DFT results

When rhombohedral V₂Se₃Te (R3m) is calculated with LDA (remark: doubtful: it includes the strain energy of another functional's geometry), the ΔE_f is -0.58 eV atom⁻¹.

When rhombohedral ScHf₂Ru₉ (R-3m) is calculated with r2SCAN, the ΔE_f is -0.18 eV atom⁻¹.